Computed values

[HSE06 on r2SCAN geometries] amorphous InZnO_x (In/Zn = 1/2), O atom (bonded to 3 In and 1 Zn; 3.15 Å from the defect) at interstitial H (charge +1; as a hydroxyl; nearest metals Zn at 2.3 Å, Zn at 2.4 Å, In at 2.4 Å, Zn at 2.4 Å and In at 2.8 Å) (remark: such values missed their lab check; a learned potential made the glass): ¹⁷O QCC (C_Q) = -2.40 MHz
[HSE06] α-quartz GeO2 (P3_121), N-on-O substitution, most stable configuration of each charge state (remark: the supercell may bias an open shell's anisotropy; not checked against measurements): minimum principal component of the elastic dipole tensor for q = 0 (positive = expansive) = -0.4 eV, intermediate eigenvalue of the elastic dipole tensor in charge state 0 (positive for lattice expansion) = 0.0 eV, largest principal value of the elastic dipole tensor in charge state 0 (positive for lattice expansion) = 1.6 eV
[RPBE + harmonic transition-state theory on rescaled r2SCAN geometries and vibrations] CoAl (Pm-3m), migration of the O interstitial, H2O/H2 atmosphere at 1 bar per gas, treated as a dilute solid solution with no compound precipitation (remark: not checked against measurements; run without spin, though r2SCAN would give the crystal moments; the barrier differs much at the rougher settings that chose the path): log₁₀ of the permeability Φ (atoms m⁻¹ s⁻¹) at 100 °C = -18.2, log₁₀ of the permeability Φ (atoms m⁻¹ s⁻¹) at 400 °C = -1.0, log₁₀ of the permeability Φ (atoms m⁻¹ s⁻¹) at 800 °C = 7.0
[HSE06] 4H-SiC (P6_3mc), W-on-Si substitution, 4H polytype, charge 0, spin 1, on the quasi-cubic site of Si, about C3v symmetry, nucleus: Si with 4 C at 1.87 to 1.89 Å, 3.2 Å from the atom with the most spin, mean of 3 alike (remark: the isotropic part lacks core polarization): isotropic HFCC of ²⁹Si = -29.9 MHz, anisotropic ²⁹Si hyperfine constant b (A∥ = a + 2b) = -1.58 MHz
[ωB97M-V/SMD//B3LYP-D4 with no outer waters] aqueous [MoO3(OH)]⁻, tetrahedral, singlet: orbital energy of the HOMO = -10.364 eV, lowest unoccupied molecular orbital (LUMO) energy (state may be diffuse) = 0.836 eV, continuum solvation energy = -283.3 kJ/mol, dipole moment about the center of mass = 4.85 D
[LC-ωPBE-D3(BJ)/SMD//B3LYP-D4] hydrolytic cleavage of the silicon–oxygen bond of the SiO2 model compound Si(OSiH3)(OH)2-OSiH3 by H3O⁺ in aqueous acid, 3 additional explicit water molecules, 1 M etchant, associative mechanism (remark: this method missed its lab check; the change with temperature is unreliable; probably too high, as the hydronium must stay beside the bond): log10 k (Eyring, per bond, k in s⁻¹, 80 °C, 1 M etchant) = -1.7, log10 k (Eyring, per bond, k in s⁻¹, 160 °C, 1 M etchant) = -1.0
[HSE06] fluorine substituting for oxygen in amorphous indium zinc oxide with In:Zn = 1:3, substituting for O that had Zn neighbors at 1.95, 1.99 and 2.04 Å and one In at 2.08 Å, Fermi energy at the conduction band edge, with respect to ½F2 and ½O2 (remark: a learned potential made the glass; not checked against measurements; one site in one model; may include the glass's own relaxation): E_form, charge state +1 = -0.90 eV
[r2SCAN] B-Ta2O5 (C2/c), Cu-on-Ta substitution: QTAIM charge of the Cu atom with the defect in the +3 charge state = 1.45 e, QTAIM charge of the Cu atom with the defect in the +1 charge state = 1.36 e, QTAIM charge of the Cu atom with the defect in the -2 charge state = 1.56 e, QTAIM charge of the Cu atom with the defect in the -3 charge state = 1.34 e, QTAIM charge of the Cu atom with the defect in the -4 charge state = 1.00 e
[r2SCAN+rVV10] (110) RuAl with 6.0 Cl nm⁻² on its terrace, etch step *AlCl + *Cl → AlCl2(g) (the Al is an adatom, and takes Cl from the terrace), 1.00 nm² surface cell (remark: not checked against measurements; r2SCAN+rVV10's magnetism here may be an artefact): energy change of the surface reaction up to the adsorbed products, without desorption = 0.19 eV
[rev-vdW-DF2] the reaction SiHN(C(CH3)(NCH3))(CH3)* → SiN(C(CH3)(NCH3))(CH3)* + H* on Co(0001) (remark: not checked against measurements): reaction energy for separately adsorbed reactants and products = -0.17 eV
[transition-state theory on rev-vdW-DF2//r2SCAN+rVV10] a-HfO2 (6.7 OH/nm²), reaction [CHO2]* + HfCp(NMe2)3 → NMe2* + [CHO2]Hf(C5H5)(NMe2)2* (HfCp(NMe2)3 = (cyclopentadienyl)tris(dimethylamido)hafnium) at a full inhibitor layer of HCOOH (bound by HCOOH + OH* → CHO2* + H2O; 6.7 per nm²), less one molecule per cell,, 1.19 nm² supercell, gas pressure 10 Pa (remark: not checked against measurements; from a constrained structure, not a true saddle; one patch of a glass that a learned potential made; the top may be a constrained point on the way into the layer; with estimated vibrations): Arrhenius activation energy of the surface reaction starting from the adsorbed state at 250 °C = 0.57 eV, decadic logarithm of the rate coefficient in s⁻¹ for reaction out of the adsorbed state at 250 °C = 2.6, lg(k_rev/s⁻¹), T = 250 °C = 4.9, log10 of the forward turnover frequency in s⁻¹ at 250 °C, neglecting the reverse reaction = -5.4
[transition-state theory on r2SCAN+rVV10] Ge(001)-2×1:H with one B substituent at the partner site of the first atom's dimer, reaction H* + H* → H2(g) (recombinative desorption) at neighbouring atoms of two dimers in one row (Ge-H and Ge-H), B not H-terminated, 2.56 nm² slab cell (remark: this method missed its lab check on barriers): log10 k (k in s⁻¹) at 300 °C = -0.2, log10 k (k in s⁻¹) at 400 °C = 1.8, log10 k (k in s⁻¹) at 500 °C = 3.3
[PBE0-D3(BJ) on r2SCAN+rVV10 geometries] low-k organosilicate glass (SiCOH) with a 1:1 CH3:Si ratio (Si22C22O33H66 supercell), reaction Si-CH3 + HCl → Si-Cl + CH4 of one molecule with one Si-CH3 bond, a single typical 1.84 Å bond between the attacked Si (bound to 3 O, 1 C) and the leaving C (bound to 3 H, 1 Si, angles to the bond 111°, 111°, 111°) (remark: the glass is a bond-switching model): computed Γ-point band gap of the cell before the molecule is introduced = 7.60 eV, computed cell bandgap at the Γ point with the molecule adjacent, prior to reaction = 7.74 eV, computed supercell bandgap at the Γ point in the transition state = 6.45 eV, computed Eg (supercell, Γ, product state) = 7.73 eV
[r2SCAN ΔSCF on r2SCAN+rVV10 geometries] bare a-InGaZnO4 surface, C atom (bonded to H and 2 C; one of 6 alike) of intact adsorbed MgCp2, surface coverage 0.86 nm⁻² (remark: not checked against measurements; one small patch, and a learned potential made the glass; partly dissociated, with a bond stretched by over 18%; at best metastable, as a reacted form is lower): C 1s binding energy shift relative to C bonded to H, 2 C and Mg in gas-phase MgCp2 = -0.43 eV, initial-state part of the C 1s shift (relative to C bonded to H, 2 C and Mg in gaseous MgCp2) = 0.88 eV, final-state (screening) part of the C 1s shift (relative to C bonded to H, 2 C and Mg in gaseous MgCp2) = -1.31 eV
[rev-vdW-DF2] solid Co(C9H15O2)3 (C9H15O2 has SMILES CCCCC(C(C)=O)=C(C)[O-]), molecular crystal in the P-1 structure, primitive cell of 2 formula units: mean r(Co–O) = 1.880 Å, shortest intermolecular O···H distance = 2.31 Å, shortest intermolecular C···H distance = 2.64 Å, closest approach of hydrogen atoms in different molecules = 2.17 Å
[r2SCAN+rVV10] monoclinic (P21/c) Hf0.5Zr0.5O2 with Sc on 6.25% of the cation sites and compensating vacancies on 1.56% of the O sites, stress-free, one quasi-random Hf15Zr15Sc2O63 cell (remark: not checked against measurements): energy relative to the polar orthorhombic Pca2_1 phase = -39.1 meV per formula unit